Calculated properties

Ir3Te5Se (No. 8), -0.8% biaxial strain in the (010) plane
functional: DFT (PBE)
maximum distance from Ir to its first-shell neighbors: 2.730 Å
strain perpendicular to the (010) plane: 0.523 %

Ge2Ga2S5 (P-3m1)
functional: PET-OMat-S (machine-learned potential)
remark: doubtful: it includes the strain energy of another functional's geometry
ΔHf: -0.37 eV/atom